[r²SCAN] CuO2Y (#13): density = 5.30 g cm⁻³, energy relative to the most stable decomposition products = 47 meV per atom, atomization energy per atom = 5.99 eV/atom
[Meep, on r2SCAN] Bi2Hf4NbRh (#140): dense-line contrast of the mask = 93.5 %, mask ΔBF between two pitches = 6.2 nm
[r²SCAN] Ag2Au3Rb (#65): intrinsic resistivity at 300 K = 11.8 μΩ·cm
[r2SCAN+U] O4TaTi (#113): volume = 11.4 Å3/atom
[r²SCAN] Al5Mn3N8 (#156): magnetization M = 0.00 μB per atom
[r²SCAN] F2NbO2Rb (#7): calculated direct band gap = 3.43 eV
[r²SCAN] LiPtScSi (#216): incompressibility = 133 GPa
[r²SCAN] InLa3Po6 (#36): incompressibility = 33 GPa